Simulation summary

Task: estimate the r2SCAN result for MgAs2O4 in P42/mbc.
Answer: distance to the convex hull 0.0 meV atom⁻¹, E_coh per atom 4.51 eV per atom and ρ_calc 4.04 g/cm3